DFT results

Formula, Symmetry, Functional, Result
Pt4Pd5Zn4, I4/m, PBEsol, formation energy -0.38 eV per atom
Ba2SrAl2SnO9, P-3m1, MACE-MPA-0 (machine-learned potential), volume 12.8 Å³ per atom